First-principles data

calcium zirconium vanadium oxide CaZrV₂O₈ (I4̄m2) | DFT (r2SCAN) | energy of formation -3.07 eV/atom
Pd₃Au₄Cu intermetallic (C2/m) | PET-MAD-S 1.6 (machine-learned potential) | energy of formation -0.08 eV/atom
CaPdBi intermetallic (F4̄3m) | r2SCAN-L (remark: doubtful: it includes the strain energy of another functional's geometry) | energy of formation -0.72 eV/atom
uranium molybdenum carbide UMoC₂ (Pnma) | r2SCAN+D3(BJ)-ATM | energy of formation -0.41 eV/atom
CoPt₂ intermetallic (I4₁/amd) | PET-OMat-S (machine-learned potential) | energy of formation -0.09 eV/atom
Cu3Al (P3m1) | PET-MAD-S 1.6 (machine-learned potential) | energy of formation -0.04 eV/atom; vs measured: Cu3Al (phase not stated): formation enthalpy = -16.8 kcal/mol, or -0.182 eV/atom (298 K)
MgY2Te4 (C2/m) | SCAN+rVV10 (remark: doubtful: it includes the strain energy of another functional's geometry) | energy of formation -1.41 eV/atom
Sc₄PdAg₃ intermetallic (P4/mmm) | PET-OMat-S (machine-learned potential) | energy of formation -0.44 eV/atom
MoCuRu3Ni3 (Pmm2) | r2SCAN+rVV10 | energy of formation 0.12 eV/atom
barium aluminum gallium oxide BaAlGaO₄ (P6₃) | SOGGA11 | energy of formation -2.29 eV/atom
yttrium tantalum selenide YTaSe₄ (C2/c) | DFT-PBEsol | energy of formation -1.11 eV/atom
TiSTe (R3̄m), 2D form, 1 layer | r2SCAN+D3(BJ) | energy of formation -1.13 eV/atom
CuAs₇PS₇Br (P2₁/c) | HSE06+D3(BJ) | energy of formation -0.25 eV/atom
Ca₃Mg₄Sc intermetallic (P4/mmm) | hybrid DFT (HSE06) (remark: doubtful: it includes the strain energy of another functional's geometry) | energy of formation -0.05 eV/atom
Sc₂LiAlGa intermetallic (Pmc2₁) | DFT-PBEsol | energy of formation -0.36 eV/atom
half-Heusler TiRhSb (F4̄3m) | DFT (r2SCAN) | energy of formation -0.95 eV/atom